Bi2Mg4RbAs [P4/mmm] by r²SCAN+rVV10 => field gradient Vzz (As) -3.19 ×10²¹ V/m², field gradient's asymmetry (As) 0.00, quadrupole coupling size (As) 24.0 MHz, highest NQR line (As) 12.0 MHz